DFT results

Compound; Space group; System; Method; Remark; Result
Fe₂NiW; P4/mmm, tetragonal; at 7.5 gigapascals; DFT-r2SCAN; doubtful: two programs disagree under PBEsol; electronic density of states near the Fermi level (within about 0.2 eV) 0.473 states/eV per atom
BiLa₂O₂PPd₂; P4mm, tetragonal; -; AM05; -; electronic density of states near the Fermi level (within about 0.2 eV) 0.483 states/eV per atom
Ga₂PtRu; Fm-3m, cubic; -; DFT (LDA); -; electronic density of states near the Fermi level (within about 0.2 eV) 0.396 states/eV per atom
Y2AgSn; Fm-3m; -; DFT-HSE06; -; "electronic density of states near the Fermi level (within about 0.2 eV) 0.568 states/eV per atom; average band velocity magnitude at E_F 3.934 10⁵ m/s"